## bare Cu(111) versus amorphous Si3N4 with 4.3 NH2 and 4.3 NH per nm², initial uptake of tetrakis(tert-butoxo)hafnium after the inhibitor butanethiol (100 Pa; a full layer wherever it stays), 10 Pa precursor partial pressure
transition-state theory on rev-vdW-DF2//r²SCAN+rVV10 (no better than guessing on published processes) results
remark: this method missed its lab check on sticking probabilities; first steps on ideal surfaces, not a film's selectivity; one patch of a glass that a learned potential made; the limits are for a further step that takes 1 s or no time; the slab has a lower form; this approach missed its lab check on selectivity; uptake on Cu(111) is rough
lower limit of log10 of the uptake rate on Cu(111) over that on Si3N4 (150 °C): -49.5
lower limit of log10 of the uptake rate on Cu(111) over that on Si3N4 (250 °C): -39.8
upper limit of log10 of the uptake rate on Cu(111) over that on Si3N4 (150 °C): -28.3
upper limit of log10 of the uptake rate on Cu(111) over that on Si3N4 (250 °C): -22.4